According to HSE06, Ag3Br5 in P-1 has a calculated band gap of 1.52 eV.

According to HSE06, RbKLiAs in R3m has a calculated band gap of 0.79 eV.

At the HSE06 level, thallium dihydrogen arsenate in Fdd2 shows a calculated band gap of 5.42 eV.

According to r2SCAN+U+rVV10, CrHBr4 in C2/c has a calculated band gap of 2.01 eV.